Relaxed structures from a DFT study of these cases:
- a Ga vacancy with added 2 H near the interface of Al2O3 on GaN(0001)
- a Ga vacancy near the interface of Al2O3 on GaN(0001)

They can include metastable forms and reference structures, such as a clean host or a free molecule. Learned potentials proposed many of the starting structures, and made any amorphous part.

A periodic cell (Al52Ga74H6N75O79, charge +1), relaxed in r2SCAN:
286
Lattice="11.4785 0 0 -0.4415 11.47 0 -0.3313 -0.3754 23.6772" pbc="T T T"
N 7.857 5.504 0.045
N 0.789 10.095 0.036
N 8.734 2.466 0.112
N 2.522 4.014 0.079
N 10.948 4.795 0.122
N 6.533 0.179 0.23
N 0.33 1.696 0.188
N 4.745 6.27 0.169
N 1.68 7.068 0.248
N 6.958 8.559 0.153
N 3.901 9.37 0.187
N 10.04 7.839 0.294
N 9.149 10.896 0.287
Ga 5.154 1.491 0.667
Ga 2.154 2.203 0.691
Ga 7.349 3.746 0.672
Ga 4.307 4.475 0.748
Ga 2.54 10.633 0.734
Ga 8.293 0.741 0.844
Ga 10.469 3.019 0.762
Ga 1.219 5.25 0.795
Ga 9.571 6.011 0.8
Ga 6.55 6.756 0.77
Ga 3.478 7.578 0.81
Ga 0.339 8.364 0.825
Ga 5.664 9.835 0.82
Ga 10.962 11.345 0.79
Ga 8.678 9.089 0.88
N 5.184 1.448 2.664
N 2.111 2.211 2.664
N 10.498 2.983 2.717
N 7.394 3.736 2.679
N 4.306 4.495 2.714
N 1.226 5.27 2.741
N 6.529 6.791 2.734
N 3.436 7.565 2.749
N 2.54 10.627 2.702
N 10.951 11.383 2.737
N 8.282 0.701 2.774
N 9.612 6.022 2.756
N 0.354 8.336 2.763
N 8.72 9.095 2.805
N 5.648 9.86 2.76
Ga 3.427 0.943 3.328
Ga 0.353 1.711 3.342
Ga 5.638 3.22 3.33
Ga 6.503 0.189 3.364
Ga 8.726 2.491 3.367
Ga 2.547 3.983 3.356
Ga 10.942 4.758 3.386
Ga 7.841 5.505 3.36
Ga 4.761 6.277 3.355
Ga 1.674 7.05 3.387
Ga 10.06 7.812 3.383
Ga 6.954 8.572 3.402
Ga 3.867 9.358 3.359
Ga 0.796 10.116 3.387
Ga 9.172 10.89 3.381
N 6.514 0.18 5.317
N 3.421 0.943 5.287
N 0.349 1.709 5.301
N 8.743 2.471 5.327
N 5.645 3.223 5.294
N 2.541 3.989 5.319
N 10.946 4.756 5.343
N 7.855 5.519 5.315
N 4.762 6.29 5.311
N 1.669 7.046 5.334
N 10.066 7.815 5.334
N 6.966 8.588 5.348
N 3.869 9.35 5.308
N 0.784 10.112 5.338
N 9.175 10.882 5.33
Ga 11.381 -0.068 5.931
Ga 5.181 1.448 5.947
Ga 4.317 4.502 5.926
Ga 8.283 0.684 5.957
Ga 2.106 2.207 5.968
Ga 10.509 2.972 5.977
Ga 7.408 3.74 5.952
Ga 1.228 5.27 5.991
Ga 9.615 6.033 5.971
Ga 6.53 6.793 5.951
Ga 3.434 7.566 5.952
Ga 0.352 8.33 6.001
Ga 8.745 9.092 5.969
Ga 5.627 9.868 5.957
Ga 2.548 10.629 5.967
N 11.342 -0.025 7.884
N 8.292 0.664 7.911
N 5.183 1.453 7.893
N 2.102 2.202 7.934
N 10.524 2.954 7.941
N 7.422 3.734 7.9
N 4.321 4.509 7.871
N 9.607 6.016 7.921
N 6.545 6.806 7.895
N 3.436 7.561 7.902
N 0.331 8.191 7.901
N 8.767 9.085 7.921
N 5.637 9.869 7.905
N 2.677 10.662 7.859
N 1.228 5.253 7.963
H 0.125 10.75 8.146
Ga 8.742 2.447 8.545
Ga 5.641 3.233 8.507
Ga 4.776 6.294 8.497
Ga 6.984 8.598 8.524
Ga 6.508 0.194 8.555
Ga 3.417 0.918 8.596
Ga 0.363 1.692 8.643
Ga 2.589 3.975 8.554
Ga 10.912 4.752 8.586
Ga 7.846 5.522 8.566
Ga 1.69 7.071 8.595
Ga 10.085 7.795 8.604
Ga 3.846 9.344 8.552
Ga 9.177 10.866 8.584
H 0.886 9.861 9.714
N 5.639 3.247 10.429
N 4.789 6.312 10.417
N 7.001 8.655 10.45
N 6.495 0.238 10.499
N 3.405 0.915 10.547
N 8.747 2.44 10.48
N 2.611 3.961 10.511
N 7.819 5.523 10.524
N 3.863 9.362 10.487
N 9.232 10.873 10.521
N 0.356 1.623 10.629
N 10.883 4.734 10.558
N 1.707 7.014 10.575
N 10.076 7.739 10.554
N 0.823 9.974 10.728
Ga 1.234 5.199 11.017
Ga 7.398 3.709 11.056
Ga 4.388 4.549 11.079
Ga 6.518 6.858 11.084
Ga 3.499 7.575 11.103
Ga 8.782 9.099 11.106
Ga 5.645 9.912 11.066
Ga 8.285 0.66 11.181
Ga 5.159 1.516 11.171
Ga 2.134 2.204 11.225
Ga 10.478 2.92 11.152
Ga 2.585 10.609 11.246
Ga 9.535 6.004 11.289
Ga 0.335 8.172 11.316
Ga -0.517 11.272 11.322
H 8.329 0.583 12.712
O 1.103 5.025 12.846
O 6.599 7.386 12.841
O 4.807 1.93 12.938
O 7.322 3.361 12.875
O 4.784 4.775 12.916
O 3.893 7.502 12.898
O 9.089 8.964 12.93
O 5.345 9.992 12.878
O 1.834 2.45 13.057
O 10.394 2.998 13.082
O 9.042 6.128 13.141
O -0.243 10.72 13.109
O 2.573 10.84 13.114
O 0.231 7.841 13.198
Al 5.606 3.303 13.748
Al 8.155 7.674 13.679
Al 0.502 3.59 13.804
Al 5.308 8.378 13.818
Al 8.726 2.902 13.895
Al 4.039 6.059 13.928
Al 4.186 10.89 13.947
Al 0.847 6.365 13.966
Al 10.575 9.211 14.097
Al 1.138 11.154 14.329
Al 2.831 2.41 14.551
O 8.649 1.327 14.751
O -0.289 5.221 14.834
O 2.441 6.189 14.769
Al 9.342 5.733 14.925
O 6.971 8.623 14.86
O 5.53 0.478 15.019
O 4.117 3.602 14.995
O 4.265 9.419 14.979
O 5.093 6.854 15.068
O 9.647 7.626 15.108
O 0.412 0.793 15.189
O 3.032 0.755 15.237
O 6.652 2.981 15.228
O 8.977 4.014 15.192
O 0.71 9.633 15.241
O 9.44 10.249 15.23
Al 10.139 0.507 15.382
O 1.352 3.154 15.371
Al 7.021 1.178 15.599
O 7.535 5.945 15.656
Al 7.956 9.646 15.955
Al 6.506 7.32 16.137
Al 7.459 4.225 16.294
Al 4.494 0.848 16.508
Al 2.429 6.502 16.514
Al 0.617 1.983 16.649
Al -0.153 5.071 16.641
O 7.25 11.101 16.568
Al 4.34 3.971 16.727
Al 4.075 9.167 16.67
O 2.592 8.226 16.85
O 10.316 1.453 16.851
O 0.745 6.517 16.877
Al 0.976 9.099 16.897
O 9.734 5.828 16.967
Al 9.619 7.613 17.029
O 7.968 8.274 17.092
O 6.142 1.451 17.213
O 3.806 2.378 17.281
O 5.917 4.534 17.366
O 3.223 5.218 17.421
O 5.329 8.059 17.356
O 10.765 8.907 17.44
O -0.007 3.565 17.522
O 3.974 10.761 17.466
O 8.495 3.829 17.781
Al 9.546 2.466 18.04
Al 7.136 0.378 18.088
O 1.507 1.405 18.13
O 1.552 9.861 18.479
Al 9.054 5.368 18.704
O 8.482 1.196 18.772
Al 3.283 2.326 18.967
O 9.691 7.227 19.009
Al 5.067 7.684 19.07
Al 10.263 9.314 19.12
Al 1.525 -0.016 19.212
Al 5.884 4.645 19.194
O 5.898 10.803 19.259
O -0.637 11.029 19.312
Al 0.302 3.475 19.396
O 2.127 3.685 19.363
Al 2.92 5.328 19.378
O 4.642 6.018 19.428
O 3.742 8.819 19.433
O 8.674 10.13 19.363
Al 4.085 10.661 19.365
O 10.554 2.204 19.512
O 10.696 4.965 19.468
O 1.663 6.65 19.456
O 3.389 0.612 19.607
Al 9.855 0.508 19.686
O 4.8 3.279 19.669
O 7.524 5.216 19.709
Al 1.937 8.453 19.654
Al -0.203 6.675 19.825
O 6.494 8.1 19.943
Al 7.105 9.695 19.871
O 0.106 8.513 20.085
O 1.573 -0.273 21.142
O 0.527 3.625 21.32
O 3.034 5.148 21.307
O 3.973 10.63 21.331
O 9.316 0.637 21.42
O 6.719 2.086 21.35
Al 5.229 2.947 21.545
O 5.798 4.775 21.54
O 2.032 8.654 21.476
O 3.4 2.295 21.559
O 8.951 3.864 21.584
Al 7.593 5.137 21.645
O 10.781 6.329 21.567
O 7.231 9.765 21.642
Al 3.16 0.465 21.672
O 8.014 6.925 21.732
O 4.824 7.648 21.749
O 10.017 9.27 21.747
Al 0.467 9.597 21.761
Al 8.338 2.139 21.896
Al 2.228 3.651 21.862
Al 10.598 4.528 21.911
Al 6.625 8.074 21.887
Al 4.471 5.902 21.981
Al 3.659 9.009 22.006
Al 9.621 7.534 22.143
Al 8.755 10.484 22.143
H -0.025 1.3 22.843
H 6.234 -0.224 22.886
H 1.344 6.719 22.905
N 3.088 0.518 23.651
N 5.256 2.871 23.656

A periodic cell (Al52Ga74H6N75O79, charge +2, net moment 1 μB), relaxed in r2SCAN:
286
Lattice="11.4785 0 0 -0.4415 11.47 0 -0.3313 -0.3754 23.6772" pbc="T T T"
N 7.857 5.501 0.044
N 0.791 10.091 0.04
N 8.733 2.465 0.109
N 2.523 4.01 0.071
N 10.947 4.792 0.113
N 6.535 0.177 0.225
N 0.33 1.693 0.185
N 4.749 6.265 0.166
N 1.681 7.065 0.247
N 6.961 8.556 0.152
N 3.903 9.368 0.185
N 10.04 7.838 0.296
N 9.149 10.896 0.285
Ga 5.154 1.489 0.66
Ga 2.154 2.201 0.682
Ga 7.347 3.745 0.666
Ga 4.304 4.473 0.741
Ga 2.541 10.63 0.73
Ga 8.293 0.741 0.839
Ga 10.469 3.018 0.753
Ga 1.218 5.246 0.783
Ga 9.573 6.009 0.792
Ga 6.55 6.755 0.766
Ga 3.48 7.576 0.802
Ga 0.339 8.361 0.822
Ga 5.667 9.833 0.813
Ga 10.962 11.343 0.785
Ga 8.679 9.091 0.875
N 5.186 1.446 2.658
N 2.11 2.209 2.659
N 10.499 2.98 2.712
N 7.394 3.734 2.674
N 4.305 4.492 2.709
N 1.226 5.265 2.733
N 9.612 6.018 2.748
N 6.53 6.79 2.731
N 3.439 7.561 2.744
N 2.541 10.625 2.705
N 10.952 11.38 2.738
N 8.283 0.699 2.771
N 0.355 8.332 2.766
N 8.72 9.095 2.802
N 5.651 9.859 2.755
Ga 3.433 0.945 3.32
Ga 0.354 1.709 3.34
Ga 5.642 3.216 3.327
Ga 6.507 0.188 3.361
Ga 8.729 2.488 3.364
Ga 2.548 3.977 3.352
Ga 10.943 4.752 3.381
Ga 7.844 5.5 3.356
Ga 4.766 6.272 3.353
Ga 1.678 7.04 3.377
Ga 10.055 7.804 3.374
Ga 6.958 8.569 3.4
Ga 3.876 9.352 3.351
Ga 0.796 10.114 3.38
Ga 9.172 10.887 3.38
N 6.514 0.182 5.314
N 3.423 0.95 5.28
N 0.348 1.708 5.3
N 8.742 2.471 5.323
N 5.644 3.226 5.289
N 2.539 3.986 5.315
N 10.944 4.755 5.338
N 7.851 5.518 5.31
N 4.76 6.29 5.309
N 1.67 7.041 5.328
N 10.057 7.81 5.326
N 6.967 8.588 5.345
N 3.872 9.349 5.304
N 0.781 10.113 5.348
N 9.175 10.882 5.33
Ga 11.374 -0.062 5.932
Ga 5.182 1.452 5.942
Ga 7.406 3.74 5.95
Ga 4.313 4.502 5.925
Ga 3.433 7.566 5.948
Ga 0.344 8.323 5.94
Ga 2.552 10.635 5.91
Ga 8.282 0.686 5.958
Ga 2.102 2.207 5.968
Ga 10.506 2.972 5.978
Ga 1.225 5.264 5.987
Ga 9.61 6.029 5.965
Ga 6.53 6.796 5.95
Ga 8.744 9.094 5.969
Ga 5.633 9.87 5.954
N 2.759 10.699 7.83
N 11.345 -0.027 7.888
N 8.295 0.666 7.911
N 5.181 1.454 7.89
N 2.095 2.204 7.933
N 10.521 2.953 7.94
N 7.42 3.735 7.897
N 4.316 4.509 7.868
N 9.605 6.014 7.917
N 6.546 6.81 7.893
N 3.433 7.565 7.9
N 0.299 8.101 7.87
N 8.768 9.09 7.922
N 5.639 9.877 7.903
N 1.219 5.256 7.96
H 0.124 10.755 8.168
Ga 8.74 2.449 8.549
Ga 5.643 3.239 8.51
Ga 4.781 6.29 8.498
Ga 6.982 8.606 8.526
Ga 6.514 0.201 8.56
Ga 3.43 0.977 8.617
Ga 2.582 3.979 8.556
Ga 10.905 4.747 8.593
Ga 7.839 5.519 8.57
Ga 1.719 7.031 8.617
Ga 10.024 7.777 8.626
Ga 3.889 9.324 8.569
Ga 9.17 10.87 8.593
Ga 0.357 1.7 8.652
H 0.867 9.874 9.718
N 5.636 3.249 10.427
N 4.787 6.316 10.415
N 6.492 0.243 10.501
N 8.745 2.443 10.481
N 2.607 3.964 10.51
N 7.817 5.525 10.524
N 6.997 8.661 10.451
N 3.859 9.364 10.49
N 9.229 10.877 10.526
N 3.4 0.918 10.552
N 0.352 1.625 10.632
N 10.879 4.736 10.56
N 1.705 7.016 10.579
N 10.07 7.743 10.561
N 0.817 9.976 10.733
Ga 1.229 5.197 11.027
Ga 7.396 3.711 11.061
Ga 4.385 4.551 11.083
Ga 6.516 6.862 11.091
Ga 3.499 7.576 11.115
Ga 8.775 9.106 11.121
Ga 5.646 9.917 11.077
Ga 8.281 0.665 11.188
Ga 5.16 1.519 11.18
Ga 2.129 2.208 11.235
Ga 10.474 2.923 11.162
Ga 9.531 6.003 11.301
Ga 0.329 8.172 11.329
Ga 2.583 10.611 11.256
Ga -0.525 11.281 11.337
H 8.323 0.582 12.718
O 6.6 7.393 12.842
O 4.799 1.936 12.94
O 7.321 3.358 12.874
O 4.79 4.779 12.913
O 1.103 5.028 12.851
O 3.894 7.503 12.903
O 9.09 8.965 12.938
O 5.338 9.997 12.882
O 1.831 2.452 13.059
O 10.392 3.001 13.085
O 9.041 6.128 13.144
O -0.242 10.719 13.113
O 2.569 10.836 13.113
O 0.231 7.838 13.199
Al 8.154 7.675 13.69
Al 5.606 3.305 13.753
Al 0.5 3.594 13.813
Al 5.308 8.383 13.827
Al 8.723 2.903 13.903
Al 4.045 6.058 13.932
Al 0.85 6.366 13.977
Al 4.179 10.897 13.957
Al 10.573 9.209 14.112
Al 1.139 11.149 14.34
Al 2.834 2.407 14.55
O 8.653 1.326 14.752
O -0.286 5.217 14.838
O 2.448 6.186 14.769
Al 9.345 5.733 14.932
O 6.971 8.628 14.864
O 5.535 0.483 15.019
O 4.119 3.606 14.991
O 4.265 9.424 14.983
O 5.096 6.858 15.07
O 9.648 7.627 15.11
O 3.042 0.746 15.227
O 0.417 0.787 15.203
O 6.656 2.982 15.226
O 8.977 4.017 15.195
O 0.708 9.623 15.241
O 9.441 10.253 15.237
Al 10.142 0.511 15.392
O 1.358 3.151 15.371
Al 7.026 1.179 15.603
O 7.539 5.951 15.657
Al 7.956 9.65 15.961
Al 6.508 7.323 16.143
Al 7.458 4.229 16.293
Al 4.501 0.85 16.509
Al 2.437 6.508 16.513
Al -0.143 5.087 16.645
O 7.251 11.105 16.573
Al 0.621 1.994 16.656
Al 4.336 3.973 16.725
Al 4.08 9.171 16.674
O 10.317 1.477 16.851
O 0.745 6.549 16.852
O 2.603 8.227 16.855
Al 0.975 9.077 16.896
O 9.74 5.83 16.972
Al 9.617 7.615 17.034
O 7.968 8.277 17.096
O 6.143 1.457 17.215
O 3.803 2.378 17.273
O 5.913 4.539 17.36
O 3.215 5.217 17.424
O 5.331 8.062 17.36
O 10.761 8.908 17.442
O 0.021 3.586 17.528
O 3.978 10.765 17.47
O 8.492 3.834 17.783
Al 9.529 2.464 18.047
Al 7.131 0.379 18.092
O 1.513 1.413 18.139
O 1.551 9.856 18.477
Al 9.054 5.369 18.706
O 8.478 1.193 18.779
Al 3.272 2.32 18.956
O 9.691 7.224 19.014
Al 5.068 7.683 19.072
Al 10.267 9.319 19.118
Al 1.528 -0.02 19.209
Al 5.882 4.643 19.186
O 5.899 10.801 19.263
O -0.634 11.034 19.307
Al 0.303 3.474 19.394
O 2.131 3.683 19.379
Al 2.917 5.329 19.377
O 4.64 6.017 19.432
O 1.656 6.649 19.449
O 3.743 8.818 19.443
O 8.679 10.131 19.376
Al 4.088 10.66 19.367
O 10.55 2.208 19.508
O 10.69 4.961 19.486
O 3.389 0.609 19.611
Al 9.857 0.509 19.687
O 4.799 3.275 19.663
O 7.52 5.217 19.707
Al 1.936 8.452 19.653
Al -0.205 6.677 19.83
O 6.496 8.098 19.945
Al 7.107 9.693 19.87
O 0.104 8.516 20.089
O 1.574 -0.278 21.143
O 0.524 3.614 21.322
O 3.03 5.153 21.309
O 3.977 10.629 21.335
O 9.321 0.639 21.423
O 6.715 2.076 21.354
Al 5.227 2.942 21.527
O 5.797 4.768 21.541
O 2.031 8.647 21.478
O 3.406 2.291 21.563
O 8.945 3.861 21.582
Al 7.591 5.135 21.633
O 10.787 6.332 21.574
O 7.231 9.763 21.645
Al 3.162 0.463 21.663
O 8.016 6.92 21.735
Al 2.229 3.647 21.844
O 4.828 7.645 21.753
O 10.02 9.269 21.756
Al 0.468 9.593 21.757
Al 8.337 2.137 21.888
Al 10.596 4.526 21.891
Al 6.627 8.071 21.88
Al 4.474 5.899 21.971
Al 3.661 9.006 21.997
Al 9.622 7.533 22.141
Al 8.756 10.483 22.136
H -0.025 1.296 22.84
H 6.237 -0.225 22.88
H 1.345 6.718 22.903
N 3.088 0.514 23.652
N 5.257 2.868 23.655

A periodic cell (Al52Ga74H6N75O79, charge +2, net moment 1 μB), relaxed in r2SCAN:
286
Lattice="11.4785 0 0 -0.4415 11.47 0 -0.3313 -0.3754 23.6772" pbc="T T T"
N 7.855 5.5 0.032
N 8.735 2.464 0.098
N 2.526 4.01 0.06
N 10.948 4.792 0.103
N 6.962 8.552 0.141
N 0.794 10.09 0.057
N 6.536 0.175 0.212
N 0.332 1.7 0.172
N 4.75 6.264 0.156
N 1.686 7.058 0.239
N 3.91 9.364 0.174
N 10.039 7.831 0.288
N 9.145 10.895 0.275
Ga 5.166 1.493 0.646
Ga 2.16 2.207 0.667
Ga 10.464 3.023 0.742
Ga 7.35 3.742 0.655
Ga 4.311 4.47 0.73
Ga 2.57 10.636 0.687
Ga 10.945 11.36 0.742
Ga 8.289 0.745 0.827
Ga 1.219 5.234 0.773
Ga 9.568 5.997 0.781
Ga 6.553 6.75 0.756
Ga 3.488 7.569 0.789
Ga 0.335 8.331 0.785
Ga 5.677 9.832 0.799
Ga 8.676 9.085 0.861
N 5.191 1.448 2.644
N 2.111 2.212 2.644
N 10.496 2.981 2.701
N 7.397 3.732 2.664
N 4.306 4.492 2.702
N 1.224 5.263 2.724
N 9.61 6.015 2.737
N 6.53 6.789 2.723
N 3.441 7.56 2.732
N 5.656 9.86 2.743
N 2.565 10.632 2.709
N 10.942 11.391 2.739
N 8.282 0.701 2.759
N 0.352 8.322 2.775
N 8.718 9.092 2.787
Ga 0.801 10.119 3.076
Ga 6.504 0.191 3.348
Ga 3.443 0.975 3.305
Ga 0.359 1.736 3.324
Ga 5.644 3.223 3.313
Ga 2.552 3.983 3.341
Ga 7.836 5.498 3.344
Ga 4.768 6.269 3.342
Ga 3.897 9.336 3.337
Ga 8.723 2.491 3.354
Ga 10.939 4.756 3.369
Ga 1.696 7.023 3.365
Ga 10.029 7.795 3.361
Ga 6.953 8.565 3.388
Ga 9.145 10.881 3.364
N 6.506 0.181 5.305
N 3.43 0.967 5.261
N 0.35 1.726 5.278
N 8.741 2.469 5.318
N 5.646 3.231 5.281
N 2.543 3.979 5.308
N 10.943 4.76 5.331
N 7.843 5.513 5.301
N 4.758 6.29 5.302
N 1.681 7.021 5.311
N 10.037 7.798 5.309
N 6.972 8.582 5.337
N 3.889 9.335 5.285
N 9.151 10.876 5.308
N 0.78 10.106 5.828
Ga 11.288 0.014 5.931
Ga 5.196 1.466 5.935
Ga 7.406 3.738 5.943
Ga 4.318 4.5 5.917
Ga 6.529 6.79 5.942
Ga 3.438 7.559 5.945
Ga 0.312 8.192 5.945
Ga 5.653 9.863 5.948
Ga 2.674 10.668 5.905
Ga 8.266 0.689 5.952
Ga 2.105 2.207 5.965
Ga 10.5 2.984 5.971
Ga 1.23 5.241 5.981
Ga 9.593 6.011 5.959
Ga 8.741 9.088 5.968
H 0.793 10.122 6.86
N 2.827 10.722 7.831
N 11.184 0.125 7.86
N 8.277 0.67 7.907
N 5.183 1.462 7.885
N 2.096 2.204 7.931
N 10.515 2.964 7.935
N 7.418 3.735 7.894
N 4.316 4.51 7.863
N 9.595 6.009 7.913
N 6.543 6.809 7.889
N 3.428 7.567 7.897
N 0.276 8.027 7.879
N 8.765 9.086 7.921
N 5.643 9.875 7.898
N 1.219 5.248 7.956
Ga 8.735 2.45 8.548
Ga 5.642 3.245 8.509
Ga 4.779 6.29 8.496
Ga 6.977 8.6 8.527
Ga 6.499 0.2 8.562
Ga 3.435 0.991 8.626
Ga 2.586 3.98 8.556
Ga 10.903 4.758 8.596
Ga 7.83 5.517 8.569
Ga 1.726 7.018 8.628
Ga 10.005 7.769 8.638
Ga 3.899 9.316 8.577
Ga 9.139 10.859 8.62
Ga 0.367 1.726 8.68
H 0.818 9.924 9.688
N 5.633 3.25 10.427
N 4.782 6.318 10.414
N 6.484 0.244 10.501
N 8.742 2.443 10.48
N 2.605 3.967 10.51
N 7.812 5.526 10.524
N 6.991 8.661 10.452
N 3.855 9.363 10.494
N 9.213 10.876 10.544
N 3.397 0.924 10.555
N 0.351 1.635 10.646
N 10.876 4.741 10.561
N 1.704 7.017 10.584
N 10.058 7.744 10.568
N 0.802 9.988 10.709
Ga 1.226 5.198 11.03
Ga 7.393 3.712 11.06
Ga 4.384 4.553 11.083
Ga 6.512 6.862 11.092
Ga 3.497 7.576 11.119
Ga 8.764 9.104 11.133
Ga 5.641 9.919 11.08
Ga 8.27 0.67 11.195
Ga 5.157 1.522 11.183
Ga 2.131 2.212 11.241
Ga 10.468 2.928 11.168
Ga 2.571 10.613 11.242
Ga 9.525 6.003 11.305
Ga 0.324 8.181 11.315
Ga -0.532 11.283 11.337
H 8.299 0.595 12.725
O 6.595 7.394 12.844
O 4.793 1.938 12.943
O 7.319 3.36 12.874
O 4.789 4.781 12.913
O 1.1 5.027 12.851
O 3.893 7.506 12.905
O 9.082 8.964 12.946
O 5.334 10.003 12.884
O 1.832 2.453 13.061
O 10.39 3.004 13.089
O 9.037 6.127 13.147
O -0.248 10.718 13.112
O 2.561 10.834 13.102
O 0.227 7.84 13.189
Al 8.148 7.671 13.694
Al 5.606 3.306 13.754
Al 0.501 3.594 13.816
Al 5.304 8.39 13.827
Al 8.719 2.904 13.905
Al 4.046 6.06 13.931
Al 0.848 6.37 13.971
Al 4.169 10.906 13.956
Al 10.57 9.207 14.11
Al 1.136 11.143 14.335
Al 2.839 2.404 14.547
O 8.656 1.327 14.753
O -0.284 5.22 14.839
O 2.446 6.187 14.764
Al 9.347 5.733 14.933
O 6.967 8.629 14.866
O 5.539 0.483 15.018
O 4.121 3.604 14.992
O 4.258 9.429 14.98
O 5.092 6.86 15.074
O 9.647 7.626 15.111
O 3.051 0.738 15.217
O 0.423 0.784 15.205
O 6.659 2.982 15.225
O 8.976 4.019 15.197
O 0.708 9.614 15.236
O 9.442 10.254 15.239
Al 10.147 0.512 15.39
O 1.363 3.148 15.37
Al 7.029 1.179 15.601
O 7.539 5.954 15.659
Al 7.955 9.652 15.959
Al 6.506 7.325 16.144
Al 7.456 4.231 16.293
Al 4.505 0.85 16.507
Al 2.441 6.51 16.506
Al -0.138 5.096 16.646
O 7.251 11.106 16.574
Al 0.625 1.998 16.655
Al 4.335 3.971 16.725
Al 4.081 9.175 16.671
O 10.321 1.486 16.845
O 0.746 6.565 16.844
O 2.609 8.227 16.854
Al 0.974 9.063 16.89
O 9.742 5.832 16.973
Al 9.614 7.616 17.033
O 7.966 8.281 17.097
O 6.145 1.459 17.214
O 3.802 2.375 17.271
O 5.912 4.538 17.36
O 3.211 5.216 17.419
O 5.331 8.067 17.36
O 10.759 8.909 17.438
O 0.033 3.595 17.525
O 3.98 10.767 17.47
O 8.492 3.834 17.781
Al 9.526 2.463 18.043
Al 7.13 0.379 18.091
O 1.514 1.414 18.137
O 1.55 9.85 18.472
Al 9.054 5.369 18.706
O 8.481 1.189 18.774
Al 3.277 2.32 18.957
O 9.692 7.226 19.014
Al 5.067 7.681 19.069
Al 10.27 9.32 19.112
Al 1.53 -0.022 19.201
Al 5.882 4.642 19.188
O 5.902 10.798 19.26
O -0.632 11.034 19.302
Al 0.305 3.474 19.389
O 2.133 3.683 19.377
Al 2.917 5.33 19.372
O 4.638 6.016 19.424
O 1.654 6.65 19.444
O 3.743 8.817 19.447
O 8.684 10.129 19.379
Al 4.09 10.659 19.364
O 10.551 2.21 19.5
O 10.691 4.962 19.484
O 3.387 0.605 19.608
Al 1.936 8.451 19.649
Al 9.861 0.51 19.683
O 4.8 3.272 19.659
O 7.521 5.218 19.704
Al -0.205 6.677 19.827
O 6.498 8.094 19.938
Al 7.109 9.688 19.862
O 0.104 8.518 20.088
O 1.573 -0.281 21.143
O 6.721 2.074 21.339
O 0.525 3.611 21.315
O 3.028 5.156 21.302
O 3.978 10.629 21.329
O 9.326 0.638 21.417
Al 5.232 2.938 21.529
O 5.798 4.766 21.528
O 2.03 8.646 21.478
O 3.405 2.29 21.552
O 8.948 3.86 21.573
Al 7.592 5.132 21.632
O 10.792 6.332 21.571
O 7.231 9.759 21.637
Al 3.164 0.465 21.651
O 8.019 6.919 21.726
O 4.83 7.641 21.743
Al 0.467 9.59 21.749
Al 2.231 3.648 21.836
O 10.027 9.269 21.762
Al 8.338 2.136 21.881
Al 10.597 4.524 21.884
Al 6.628 8.067 21.874
Al 4.475 5.896 21.965
Al 3.666 9.001 21.984
Al 9.622 7.529 22.132
Al 8.753 10.482 22.125
H -0.024 1.312 22.827
H 6.24 -0.228 22.867
H 1.351 6.706 22.895
N 3.094 0.521 23.64
N 5.259 2.87 23.642
